Q: What does r²SCAN give for a free-standing 2.93 nm thick (100) film of HfN (Fm-3m) (13 atomic layers, 300 K, current along [001]) (remark: not checked against measurements)?
A: The ballistic conductance per width (Fermi level shifted by -0.2 eV) is 33.8 G₀/nm, the ballistic conductance per width (Fermi level shifted by -0.1 eV) is 34.9 G₀/nm, the ballistic conductance per width (Fermi level shifted by +0.1 eV) is 35.3 G₀/nm and the ballistic conductance per width (Fermi level shifted by +0.2 eV) is 36.1 G₀/nm.

Q: What does RPBE on rescaled r2SCAN geometries give for a freestanding (010) thin film (t = 0.99 nm) of zirconium disilicide (Cmcm, no. 63) (6 atomic layers thick, terminated on each side by Si 2.14 Å above the next Zr plane before relaxation, current in the [001] direction at 300 K) (remark: not checked against measurements)?
A: The ballistic conductance per width is 10.6 G₀/nm, the ballistic conductance per cross-sectional area is 0.821 ×10¹⁵ S/m², the ratio to the bulk's ballistic conductance per area is 2.16 and the ratio to the bulk's conductivity (at the same constant relaxation time) is 1.47.

Q: What does PBEsol on rescaled r2SCAN geometries give for a freestanding (111) thin film (t = 3.1 nm) of copper (Fm-3m, no. 225) (15 atomic planes, ordered array of 9 O adatoms per nm² on the upper surface, at 300 K, current flow in the [1-21] direction) (remark: not checked against measurements; functionals differ widely on its moments)?
A: The ballistic conductance per width (Fermi level shifted by -0.2 eV) is 35.8 G₀/nm, the ballistic conductance per width (Fermi level shifted by -0.1 eV) is 36.0 G₀/nm, the ballistic conductance per width (Fermi level shifted by +0.1 eV) is 35.8 G₀/nm and the ballistic conductance per width (Fermi level shifted by +0.2 eV) is 35.3 G₀/nm.

Q: What does RPBE on rescaled r2SCAN geometries give for a freestanding (112) thin film (t = 1.41 nm) of HfAl3 (I4/mmm, no. 139) (Al3Ti-type (D0₂₂), 6 atomic layers, at 300 K, current direction [11-1]) (remark: not checked against measurements)?
A: The ballistic conductance per width (Fermi level shifted by -0.2 eV) is 7.05 G₀/nm, the ballistic conductance per width (Fermi level shifted by -0.1 eV) is 6.40 G₀/nm, the ballistic conductance per width (Fermi level shifted by +0.1 eV) is 7.18 G₀/nm and the ballistic conductance per width (Fermi level shifted by +0.2 eV) is 6.23 G₀/nm.

Q: What does PBEsol give for a freestanding (111) thin film (t = 1.13 nm) of platinum (Fm-3m, no. 225) (5 atomic planes, ordered array of 7.5 Cl adatoms per nm² on the upper surface, at 300 K, current flow in the [1-21] direction) (remark: not checked against measurements; the adsorbed atoms are so close that they probably repel and overlap)?
A: The ballistic conductance per width (Fermi level shifted by -0.2 eV) is 22.8 G₀/nm, the ballistic conductance per width (Fermi level shifted by -0.1 eV) is 23.4 G₀/nm, the ballistic conductance per width (Fermi level shifted by +0.1 eV) is 19.4 G₀/nm and the ballistic conductance per width (Fermi level shifted by +0.2 eV) is 17.5 G₀/nm.

Q: What does RPBE on rescaled r2SCAN geometries give for a freestanding (111) thin film (t = 3.11 nm) of iridium (Fm-3m, no. 225) (14 atomic planes, ordered array of 7.8 N adatoms per nm² on the upper surface, at 300 K, current flow in the [1-21] direction) (remark: not checked against measurements)?
A: The ballistic conductance per width is 59.9 G₀/nm, the ballistic conductance per cross-sectional area is 1.48 ×10¹⁵ S/m², the ratio to the bulk's ballistic conductance per area is 0.747, the ratio to the bulk's conductivity (at the same constant relaxation time) is 0.574 and the ratio to the clean film's ballistic conductance (along the same crystal direction) is 0.890.

Q: What does RPBE on rescaled r2SCAN geometries give for a freestanding (111) thin film (t = 0.76 nm) of cobalt monosilicide (P2_13, no. 198) (top surface Co-terminated (cut 0.71 Å above the next Si layer), bottom surface different, 12 atomic layers, ordered Cl coverage of 3 nm⁻² on top only, 300 K, I ∥ [1-21]) (remark: not checked against measurements; functionals differ widely on its moments)?
A: The ballistic conductance per width (Fermi level shifted by -0.2 eV) is 1.91 G₀/nm, the ballistic conductance per width (Fermi level shifted by -0.1 eV) is 2.06 G₀/nm, the ballistic conductance per width (Fermi level shifted by +0.1 eV) is 3.13 G₀/nm and the ballistic conductance per width (Fermi level shifted by +0.2 eV) is 2.03 G₀/nm.

Q: What does RPBE on rescaled r2SCAN geometries give for a freestanding (0001) thin film (t = 0.89 nm) of rhenium (P6_3/mmc, no. 194) (4-layer slab at 300 K, current in the [11-20] direction) (remark: not checked against measurements)?
A: The ballistic conductance per width (Fermi level shifted by -0.2 eV) is 15.8 G₀/nm, the ballistic conductance per width (Fermi level shifted by -0.1 eV) is 15.5 G₀/nm, the ballistic conductance per width (Fermi level shifted by +0.1 eV) is 12.1 G₀/nm and the ballistic conductance per width (Fermi level shifted by +0.2 eV) is 11.9 G₀/nm.

Task: estimate the RPBE on rescaled r2SCAN geometries result for a free-standing 3.07 nm thick (111) film of Al3Sc (Pm-3m) (13 atomic layers, with 3.5 O atoms/nm² adsorbed in an ordered layer on the top face, 300 K, current along [10-1]) (remark: not checked against measurements).
Answer: ballistic conductance per width 14.2 G₀/nm, ballistic conductance per cross-sectional area 0.355 ×10¹⁵ S/m², ratio to the bulk's ballistic conductance per area 0.632, ratio to the bulk's conductivity (at the same constant relaxation time) 0.425 and ratio to the clean film's ballistic conductance (along the same crystal direction) 0.943

Q: What does RPBE on rescaled r2SCAN geometries give for a freestanding (0001) thin film (t = 1.3 nm) of tantalum mononitride (P-6m2, no. 187) (9 atomic layers thick, Ta-terminated top and bottom, top side covered with 6.7 ordered O adatoms per nm², current in the [11-20] direction at 300 K) (remark: not checked against measurements; a slightly lower magnetic state may exist)?
A: The ballistic conductance per width is 7.98 G₀/nm, the ballistic conductance per cross-sectional area is 0.472 ×10¹⁵ S/m², the ratio to the bulk's ballistic conductance per area is 11.4 and the ratio to the bulk's conductivity (at the same constant relaxation time) is 10.6.

Task: estimate the r²SCAN result for a freestanding (100) thin film (t = 5.08 nm) of titanium mononitride (Fm-3m, no. 225) (24-layer slab at 300 K, current in the [011] direction) (remark: not checked against measurements).
Answer: ballistic conductance per width (Fermi level shifted by -0.2 eV) 73.5 G₀/nm, ballistic conductance per width (Fermi level shifted by -0.1 eV) 76.9 G₀/nm, ballistic conductance per width (Fermi level shifted by +0.1 eV) 81.9 G₀/nm and ballistic conductance per width (Fermi level shifted by +0.2 eV) 85.2 G₀/nm

Q: What does RPBE on rescaled r2SCAN geometries give for a freestanding (101) thin film (t = 2 nm) of zirconium trialuminide (I4/mmm, no. 139) (D0₂₃, 41 atomic layers, symmetric Al termination, cleaved 0.49 Å above the next Al plane, 300 K, transport along [1-1-1]) (remark: not checked against measurements)?
A: The ballistic conductance per width (Fermi level shifted by -0.2 eV) is 6.12 G₀/nm, the ballistic conductance per width (Fermi level shifted by -0.1 eV) is 6.58 G₀/nm, the ballistic conductance per width (Fermi level shifted by +0.1 eV) is 4.75 G₀/nm and the ballistic conductance per width (Fermi level shifted by +0.2 eV) is 4.52 G₀/nm.

Q: What does r2SCAN on rescaled PBEsol geometries give for a freestanding (11-20) thin film (t = 1.84 nm) of cobalt metal (P6_3/mmc, no. 194) (15-layer slab at 300 K, current in the [1-100] direction) (remark: not checked against measurements; a lower magnetic state may have been missed)?
A: The ballistic conductance per width (Fermi level shifted by -0.2 eV) is 19.9 G₀/nm, the ballistic conductance per width (Fermi level shifted by -0.1 eV) is 20.5 G₀/nm, the ballistic conductance per width (Fermi level shifted by +0.1 eV) is 20.2 G₀/nm and the ballistic conductance per width (Fermi level shifted by +0.2 eV) is 21.3 G₀/nm.

Task: estimate the r²SCAN result for a free-standing 0.51 nm thick (10-10) film of Ti (P63/mmc) (4 atomic layers, both faces Ti-terminated and cut 0.85 Å above the next layer, 300 K, current along [0001]) (remark: not checked against measurements; a lower magnetic state may have been missed; magnetic here, unlike the bulk, perhaps spuriously; functionals differ widely on its moments).
Answer: ballistic conductance per width (Fermi level shifted by -0.2 eV) 5.76 G₀/nm, ballistic conductance per width (Fermi level shifted by -0.1 eV) 6.81 G₀/nm, ballistic conductance per width (Fermi level shifted by +0.1 eV) 5.62 G₀/nm and ballistic conductance per width (Fermi level shifted by +0.2 eV) 5.49 G₀/nm

Q: What does PBEsol + non-self-consistent spin-orbit coupling on rescaled r2SCAN geometries give for a freestanding (110) thin film (t = 0.83 nm) of platinum dialuminide (Fm-3m, no. 225) (4-layer slab at 300 K, current in the [001] direction) (remark: not checked against measurements)?
A: The ballistic conductance per width (Fermi level shifted by -0.2 eV) is 6.37 G₀/nm, the ballistic conductance per width (Fermi level shifted by -0.1 eV) is 6.68 G₀/nm, the ballistic conductance per width (Fermi level shifted by +0.1 eV) is 5.56 G₀/nm and the ballistic conductance per width (Fermi level shifted by +0.2 eV) is 5.49 G₀/nm.

Q: What does PBEsol on rescaled r2SCAN geometries give for a freestanding (111) thin film (t = 1.09 nm) of triniobium aluminide (Pm-3n, no. 223) (15 atomic planes, both outermost planes Al, [1-21] transport at 300 K) (remark: not checked against measurements)?
A: The ballistic conductance per width is 3.29 G₀/nm, the ballistic conductance per cross-sectional area is 0.236 ×10¹⁵ S/m², the ratio to the bulk's ballistic conductance per area is 0.236 and the ratio to the bulk's conductivity (at the same constant relaxation time) is 0.110.